An ultrathin sheet of NbS$_5$SeW$_2$ was studied in rev-vdW-DF2, where its density of states within about 0.2 eV of the Fermi level equals 0.344 states/eV per atom.

Al$_3$Co$_4$Hf (Im$\bar{3}$m, no. 229) was studied in r2SCAN, where its density of states within about 0.2 eV of the Fermi level equals 0.367 states/eV per atom, its spin polarisation near the Fermi level equals 66.81 % and its largest spin moment on one atom equals 0.513 μB.

Within PBEsol, AgCuPtSn (F$\bar{4}$3m, no. 216) is found to have a density of states within about 0.2 eV of the Fermi level of 0.359 states/eV per atom and a mean Fermi velocity of 9.285 10⁵ m/s.

CNTaTi (R3m, no. 160) was studied in r2SCAN, where its density of states within about 0.2 eV of the Fermi level equals 0.329 states/eV per atom and its mean Fermi velocity equals 6.784 10⁵ m/s.

ordered Ba$_{0.5}$Sr$_{0.5}$O (R$\bar{3}$m, no. 166) was studied in AM05, where its density of states within about 0.2 eV of the Fermi level equals 0.703 states/eV per atom and its mean Fermi velocity equals 1.784 10⁵ m/s.

Au3In3N2Sb2 (P4mm) (at 0.5 GPa) was studied in RPBE, where its density of states within about 0.2 eV of the Fermi level equals 0.463 states/eV per atom.

ordered NbAs$_{0.5}$P$_{0.5}$ (Imm2, no. 44) (+4.5% shear strain between [010] and [100]) was studied in PBEsol (remark: doubtful), where its density of states within about 0.2 eV of the Fermi level equals 0.174 states/eV per atom and its mean Fermi velocity equals 3.048 10⁵ m/s.

layered perovskite MoO$_4$Sr$_2$ (-2.4% uniaxial strain along [100]) was studied in PBEsol, where its density of states within about 0.2 eV of the Fermi level equals 0.311 states/eV per atom, its energy relative to the unstrained cell equals 8.173 meV/atom and its uniaxial stress, positive in tension equals -7.995 GPa.